DFT results

crystal; system; functional; remark; result
clean Si(111)-2×2 adatom surface; "reaction GeH4(g) → GeH3* + H* (dissociative adsorption; GeH3 goes to the Si adatom and H to the Si rest atom) at an adatom and the nearest rest atom (bare Si and bare Si), 1.54 nm² cell"; transition-state theory on RPBE//r2SCAN+rVV10; r2SCAN+rVV10 missed its lab check on barriers; "log10 of the rate of crossing the barrier in s⁻¹ (from the gas at 1 Torr, per free site, 400 °C) -2.6; log10 of the rate of crossing the barrier in s⁻¹ (from the gas at 1 Torr, per free site, 600 °C) -1.1; log10 of the rate of crossing the barrier in s⁻¹ (from the gas at 1 Torr, per free site, 800 °C) -0.1; log10 of the rate of crossing the barrier in s⁻¹ (from the gas at 1 Torr, per free site, 1000 °C) 0.7"
single-silanol-terminated (101) surface of α-cristobalite SiO2 with a hydroxyl density of 4.9 nm⁻²; "etch step (*O)2TiF2 + H2O(g) → (*O)TiF2(OH) + *OH (H2O breaking the Ti-O back bond; once the site has reacted with 1 HF; Ti in place of the reacting Si atom; the site also has a dative bond to *OH), 1.63 nm² cell"; transition-state theory on HSE06-D3(BJ)//r2SCAN+rVV10 with a ωB97M-V cluster correction; r2SCAN+rVV10 missed its lab check on barriers; "log10 of the rate of crossing the barrier in s⁻¹ (from the gas at 1 Torr, per free site, 25 °C) -3.9; log10 of the rate of crossing the barrier in s⁻¹ (from the gas at 1 Torr, per free site, 250 °C) -1.5; log10 of the rate of crossing the barrier in s⁻¹ (from the gas at 1 Torr, per free site, 600 °C) -0.1; log10 of the rate constant of crossing the barrier in s⁻¹ (from the adsorbed state, 25 °C) -3.4; log10 of the rate constant of crossing the barrier in s⁻¹ (from the adsorbed state, 250 °C) 3.3; log10 of the rate constant of crossing the barrier in s⁻¹ (from the adsorbed state, 600 °C) 6.9"
otherwise hydrogen-terminated Si(001) 2x1 surface; reaction SiH4(g) → SiH3* + H* (dissociative adsorption) at the two atoms of one dimer (bare Ge and bare Ge), 2.36 nm² cell; transition-state theory on ωB97M-V//r2SCAN+rVV10 with a CCSD(T) cluster correction; r2SCAN+rVV10 missed its lab check on barriers; "log10 of the rate of crossing the barrier in s⁻¹ (from the gas at 1 Torr, per free site, 400 °C) 0.3; log10 of the rate of crossing the barrier in s⁻¹ (from the gas at 1 Torr, per free site, 600 °C) 1.0; log10 of the rate of crossing the barrier in s⁻¹ (from the gas at 1 Torr, per free site, 800 °C) 1.5; log10 of the rate of crossing the barrier in s⁻¹ (from the gas at 1 Torr, per free site, 1000 °C) 1.9; log10 of the rate constant of crossing the barrier in s⁻¹ (from the adsorbed state, 400 °C) 7.5; log10 of the rate constant of crossing the barrier in s⁻¹ (from the adsorbed state, 600 °C) 8.5"